| compound | symmetry | functional | result | expt. |
|---|---|---|---|---|
| Cu2MgSnS4 | I-4 | DFT-r2SCAN | bulk modulus K 71 GPa | - |
| monoclinic CoSbSe | P2/m | r2SCAN+rVV10 | D_calc 7.71 g/cc; E_hull (compound itself excluded from the hull) 123 meV/atom; atomization energy per atom 3.70 eV/atom; density of states at the Fermi level 0.44 per eV per atom | CoSbSe (marcasite type, Pnnm): density 7.68 g/cm³ (298 K, X-ray density) |